Calculated properties

r2SCAN, from the optical spectrum predicts that Li2PtAl3O6 (space group #166) has a free-carrier plasma frequency ω_p of 3.05 eV.

r2SCAN, from the optical spectrum predicts that lanthanum diselenide (LaSe2) (space group #129) has a free-carrier plasma frequency ω_p of 5.03 eV.